Simulation summary

HSE06 run on TiIn2FCl4 (P4/mmm, No. 123) finished: net spin moment = 0.1 μB/atom
HSE06 run on Co2Mo2W (I4mm, No. 107), (110) surface plane, 4.4 Å film finished: net spin moment = 0.5 μB/atom